When β-silicon nitride is calculated with LAK, the reciprocal of the direction-averaged inverse hole effective mass is 1.037 m_0.